Calculated properties

Within rSCAN, nitinol (P4/nmm) (under an applied pressure of 7.5 GPa) is found to have an electronic DOS in a window of about ±0.2 eV centered on the Fermi energy of 1.008 states/eV per atom and an average vF of 2.456 10⁵ m/s. Within DFT (r2SCAN), CdHg₂Zn₂Te₅ (Imm2) (+0.75% strain applied along the [100] axis) is found to have a computed band gap Eg of 0.48 eV. ZrSnSe₄ (P2/m) was studied in optB88-vdW, where its B0 equals 32 GPa. InGaSe₃ (P6₃/mmc) was studied in MACE-MPA-0 (machine-learned potential), where its B0 equals 54 GPa.